Calculated properties

We ran HISS on the barium–hydrogen complex (Ba_Hf–H_i) in monoclinic HfO2 (spin-polarized, total moment 1 μB at charge state -2 and 0 μB at charge state -3) (remark: one charge is never the lowest (negative U); the host also self-traps holes; such values missed their lab check) and found that its photon energy of vertical emission on hole capture at charge -3, if radiative is 1.40 eV and its Franck-Condon photoionization energy for hole release from charge -2 is 5.37 eV.
We ran DFT-HSE06 on iridium at the zirconium position (IrZr) in monoclinic ZrO2 (spin-polarized, total moment 1 μB at charge state -2 and 0 μB at charge state -3) (remark: one charge is never the lowest (negative U); the host also self-traps holes; such energies were too low in their lab check) and found that its photon energy of vertical emission on hole capture at charge -3, if radiative is 3.06 eV and its Franck-Condon photoionization energy for hole release from charge -2 is 4.81 eV.
When the phosphorus–carbon complex (P_C–C_i) in 4H-SiC [P63mc, No. 186] (at a hexagonal (h) C lattice site, total spin moment 0 μB in the +1 charge state and 1 μB in the 0 charge state) is calculated with DFT-HSE06 (remark: may be a broken-symmetry spin state; it has rearranged away from the named sites; such energies were too low in their lab check), the vertical photoluminescence energy for electron capture at charge +1 is 0.42 eV, the vertical optical ionization energy, electron to the conduction band, initial charge state 0 is 2.21 eV, the photon energy of vertical emission on hole capture at charge 0, if radiative is 0.93 eV and the Franck-Condon photoionization energy for hole release from charge +1 is 2.72 eV.
We ran DFT-r2SCAN on the tin–vacancy complex (SnGa–VO) in beta-Ga2O3 [C2/m, No. 12] (Ga site: 4-fold O coordination, mean distance 1.84 Å, O site: 3-fold Ga coordination, mean distance 1.91 Å, net moment 1 μB (q = +2) and 0 μB (q = +1), metastable geometry for q = +2) (remark: one charge is never the lowest (negative U); the pair isn't bound at some charges; such energies were too low in their lab check) and found that its vertical photoluminescence energy for electron capture at charge +2 is 1.76 eV.
We ran DFT-r2SCAN on antimony at the hafnium position (SbHf) in ordered Hf0.5Zr0.5O2 [Pc, No. 7] (spin magnetic moments of 1 and 0 μB in charge states -2 and -3, respectively, metastable in charge state -3) (remark: one charge is never the lowest (negative U); the same atoms are lower as another defect; the host also self-traps holes; such energies were too low in their lab check) and found that its photon energy of vertical emission on hole capture at charge -3, if radiative is 3.08 eV.